First-principles data

Calculations on an In atom (bonded to 5 O; 2.97 Å from the defect) at an O vacancy (charge +2; the missing O was bonded to 4 In; nearest metals In at 2.2 Å, In at 2.2 Å, In at 2.4 Å, In at 2.4 Å and In at 3.0 Å) in indium zinc oxide (amorphous, 5 In per 1 Zn) with LAK on r²SCAN geometries (remark: such values missed their lab check, which had only other elements; a learned potential made the glass) yield a ¹¹⁵In NQCC (C_Q) of 173 MHz.